[B3LYP] Ge₅C₃ (space group P4̄3m, No. 215), +1% uniaxial strain along [001]: calculated energy gap = 0.55 eV
[GGA-PBE] Ca₂NH (space group P3̄m1, No. 164), +4.5% shear strain between [11-20] and [1-100]: ⟨d_NN⟩ = 2.446 Å, d_min(H–first shell) = 2.686 Å, largest H–ligand distance in the first coordination shell = 2.749 Å
[GGA-PBEsol] Ce2RuAlO6 (space group P4/mmm), at 2.5 GPa: mean atomic volume = 11.0 Å³/atom
[AM05] La4SbBi3 (space group Pm-3m) (remark: doubtful): longitudinal sound speed in the polycrystalline material = 3.149 km/s, polycrystalline transverse sound velocity = 1.547 km/s, Debye temperature Θ_D from the average sound velocity = 158.2 K